First-principles data

isolated neutral Fe–Xe atom pair, lowest electronic state found, relative to the separate atoms; scalar-relativistic r2SCAN (remark: not checked against measurements); interaction energy at a separation of 0.7 Å 664.1 eV; interaction energy at a separation of 0.8 Å 412.8 eV; interaction energy at a separation of 0.9 Å 259.6 eV; interaction energy at a separation of 1 Å 162.4 eV; interaction energy at a separation of 1.1 Å 104.3 eV; interaction energy at a separation of 1.2 Å 69.90 eV